Computed values

Calculations on a Mo atom (bonded to 6 C) of intact adsorbed Mo(CO)6 on bare (101) surface of anatase TiO2 (coverage 0.86 per nm²) with r2SCAN+rVV10 yield a min. Mo-C bond distance of 2.03 Å, a longest Mo–C bond length of 2.07 Å and a perpendicular height above the outermost heavy atom of the adsorbate-free substrate of 3.5 Å. Calculations on solid FeTi2(OiPr)9Cl (molecular crystal, space group P-1, 2 formula units per primitive cell, an ordered model of a disordered crystal) with rev-vdW-DF2 yield a closest intermolecular C···H contact of 2.82 Å and a smallest intermolecular C–C separation of 3.45 Å. Calculations on a C atom (bonded to H, O and 2 C) of intact adsorbed AlMe2(OiPr) on pristine MgO (100) facet (coverage 0.71 per nm²) with r2SCAN ΔSCF on r2SCAN+rVV10 geometries (remark: its lab check passed, but had no case like this) yield a C 1s core ionization energy (relative to the vacuum level of the surface with no adsorbate, calibrated using one experimental peak) of 290.98 eV. Calculations on an Y atom occupying a La lattice site (Y_{La}) in A-type lanthanum sesquioxide (charge -1, spin 1/2, about Cs symmetry, nucleus: La with 7 O at 2.35 to 2.83 Å, 3.83 Å from the atom with the most spin, mean of 2 alike) with HSE06 (remark: hardly checked against measurements for such a metal; the defect's images may have set the spin's place; the orbital term is left out, and may be large; the isotropic part lacks core polarization) yield an isotropic HFCC for lanthanum-139 of -9.45 MHz and a ¹³⁹La dipolar hyperfine term A_dip (A∥ = A_iso + 2A_dip) of 3.83 MHz.